DFT results

1. Sn2Si4C5Ge [Pm], neutral C-on-Sn antisite (4-fold site), 24-atom cell: r2SCAN meta-GGA density of states within about 0.4 eV of the Fermi level 0.126 states/eV per atom
2. NbTi3C2Si2 [Pmm2], neutral Ti vacancy (site 1 of 3), 32-atom cell: DFT-LDA density of states within about 0.4 eV of the Fermi level 0.661 states/eV per atom
3. SnGe3 [#156], neutral vacant tin site (site 2 of 2), 32-atom supercell: DFT (PBE) (remark: doubtful) density of states within about 0.4 eV of the Fermi level 0.240 states/eV per atom
4. WTiSe2Te2 [P3m1], neutral W-on-Ti antisite, 24-atom cell: rev-vdW-DF2 (remark: doubtful: the average over energy may be far from the value at the Fermi level itself, and can even change the other way) density of states within about 0.4 eV of the Fermi level 0.459 states/eV per atom
5. Mo2WTaS8 [#25], neutral tantalum-on-molybdenum antisite defect (site 1 of 2), 24-atom supercell: r²SCAN+rVV10 density of states within about 0.4 eV of the Fermi level 0.285 states/eV per atom
6. W3ReS8 [Pmm2]: GFN1-xTB (tight binding) (remark: doubtful: it relaxed to a cell whose proportions differ from the given one's by over 8%) density of states within about 0.4 eV of the Fermi level 0.207 states/eV per atom
7. NbTaTiC3 [#44]: DFT (PBE) density of states within about 0.4 eV of the Fermi level 0.309 states/eV per atom
8. rock salt InN [#225]: DFT (PBE) density of states within about 0.4 eV of the Fermi level 0.026 states/eV per atom
9. NbMoPt4Si6 [Pm]: DFT (PBEsol) density of states within about 0.4 eV of the Fermi level 0.228 states/eV per atom
10. WNbS4 [#187], phosphorus on the sulfur site (next to 3 W), P doping level: 2.78%: PBE+D3(BJ) (remark: doubtful) density of states within about 0.4 eV of the Fermi level 0.409 states/eV per atom
11. LaMg7 [#123], neutral native magnesium interstitial, biaxially strained by +2% in the (001) plane, cell of 64 atoms: DFT (PBEsol) density of states within about 0.4 eV of the Fermi level 0.524 states/eV per atom
12. Cu2SeBr [#160]: r²SCAN+rVV10 density of states within about 0.4 eV of the Fermi level 0.535 states/eV per atom